TmCuAl (#189); r²SCAN; formation energy -0.5 eV/atom
MnPd4Te (#12); r²SCAN; states at the Fermi level 0.37 per eV per atom
Rb3Ca2PbF9 (#164); r²SCAN; energy above hull 28 meV/atom; cohesive energy 4.50 eV/atom; density 4.16 g/cm³; formation energy with spin-orbit coupling -3.331 eV/atom
TiRhSn (P63/mmc); r²SCAN; mean Bader basin volume (Ti) 11.3 Å³; mean Bader basin volume (Rh) 20.2 Å³; mean Bader basin volume (Sn) 18.9 Å³
ordered Hf0.5Ti0.5C (#166); r²SCAN; quadrupole coupling size (Ti) 2.34 MHz; highest NQR line (Ti) 0.502 MHz; field gradient Vzz (C) 0.06 ×10²¹ V/m²; field gradient's asymmetry (C) 0.00
Ti2TaV2B6 (#65); r²SCAN; absorption of a small sphere in water (400 to 700 nm) 12 μm²/μm³; absorption of a small sphere in water (700 to 1350 nm) 5.0 μm²/μm³
Ti5VC4 (#12); r²SCAN; unscreened plasma energy of free electrons 2.59 eV; least unscreened plasma energy over polarisations 2.20 eV; lowest plasmon 12.65 eV; plasmonic quality −ε1/ε2 at 633 nm 0.09; sunlight absorbed by an opaque piece 46 %; daylight through a 10 nm film 30 %
BiMnF5 (#15); r2SCAN+U; Curie Weiss temperature -18 K